amorphous As22Ga18S60 | r²SCAN+rVV10 (remark: a learned potential made the glass; its conductivities tend to be high) | minimum thermal conductivity at room temperature (Cahill-Pohl model) 0.41 W/(m K) | Cahill–Pohl κ_min(T → ∞) 0.42 W/(m K) | longitudinal acoustic velocity 3.06 km/s | shear sound velocity 1.71 km/s
amorphous 55.7SiO2–41.2MgO–3.1B2O3 (mol%) | r²SCAN+rVV10 (remark: a learned potential made the glass) | minimum thermal conductivity at room temperature (Cahill-Pohl model) 1.1 W/(m K) | Cahill–Pohl κ_min(T → ∞) 1.3 W/(m K) | longitudinal acoustic velocity 6.06 km/s | shear sound velocity 3.52 km/s
amorphous 62ZrO2–38TiO2 (mol%) | r²SCAN+rVV10 (remark: a learned potential made the glass) | minimum thermal conductivity at room temperature (Cahill-Pohl model) 1.1 W/(m K) | Cahill–Pohl κ_min(T → ∞) 1.4 W/(m K) | longitudinal acoustic velocity 6.27 km/s | shear sound velocity 3.26 km/s
a-Al0.5Si0.5O1.572N0.118 | r²SCAN+rVV10 (remark: a learned potential made the glass) | minimum thermal conductivity at room temperature (Cahill-Pohl model) 1.3 W/(m K) | Cahill–Pohl κ_min(T → ∞) 1.6 W/(m K) | longitudinal acoustic velocity 7.13 km/s | shear sound velocity 4.06 km/s
a-Si0.9Ba0.1O0.671N0.82 | r²SCAN+rVV10 (remark: a learned potential made the glass) | minimum thermal conductivity at room temperature (Cahill-Pohl model) 1.3 W/(m K) | Cahill–Pohl κ_min(T → ∞) 1.6 W/(m K) | longitudinal acoustic velocity 7.35 km/s | shear sound velocity 4.24 km/s
amorphous Ta34Zr30Y20Sc16 oxide | r²SCAN+rVV10 (remark: a learned potential made the glass) | minimum thermal conductivity at room temperature (Cahill-Pohl model) 0.92 W/(m K) | Cahill–Pohl κ_min(T → ∞) 1.0 W/(m K) | longitudinal acoustic velocity 5.01 km/s | shear sound velocity 2.58 km/s
a-Si0.66Zr0.19La0.15O0.609N0.877 | r²SCAN+rVV10 (remark: a learned potential made the glass) | minimum thermal conductivity at room temperature (Cahill-Pohl model) 1.1 W/(m K) | Cahill–Pohl κ_min(T → ∞) 1.4 W/(m K) | longitudinal acoustic velocity 6.53 km/s | shear sound velocity 3.53 km/s
a-C50H50 (ρ = 1.738 g/cm³) | r²SCAN+rVV10 (remark: a learned potential made the glass) | minimum thermal conductivity at room temperature (Cahill-Pohl model) 1.9 W/(m K) | Cahill–Pohl κ_min(T → ∞) 3.0 W/(m K) | longitudinal acoustic velocity 9.05 km/s | shear sound velocity 4.74 km/s
amorphous 57.5Al2O3–42.5SiO2 (mol%) | r²SCAN+rVV10 (remark: a learned potential made the glass) | minimum thermal conductivity at room temperature (Cahill-Pohl model) 1.3 W/(m K) | Cahill–Pohl κ_min(T → ∞) 1.7 W/(m K) | longitudinal acoustic velocity 7.40 km/s | shear sound velocity 4.17 km/s
amorphous 67ZrO2–25HfO2–8SiO2 (mol%) | r²SCAN+rVV10 (remark: a learned potential made the glass) | minimum thermal conductivity at room temperature (Cahill-Pohl model) 1.0 W/(m K) | Cahill–Pohl κ_min(T → ∞) 1.2 W/(m K) | longitudinal acoustic velocity 5.62 km/s | shear sound velocity 2.90 km/s
amorphous Al48Zr31La21 oxide | r²SCAN+rVV10 (remark: a learned potential made the glass) | minimum thermal conductivity at room temperature (Cahill-Pohl model) 1.0 W/(m K) | Cahill–Pohl κ_min(T → ∞) 1.2 W/(m K) | longitudinal acoustic velocity 5.75 km/s | shear sound velocity 3.07 km/s
a-Ge21Se79 | r²SCAN+rVV10 (remark: a learned potential made the glass; its conductivities tend to be high) | minimum thermal conductivity at room temperature (Cahill-Pohl model) 0.24 W/(m K) | Cahill–Pohl κ_min(T → ∞) 0.24 W/(m K) | longitudinal acoustic velocity 2.06 km/s | shear sound velocity 1.13 km/s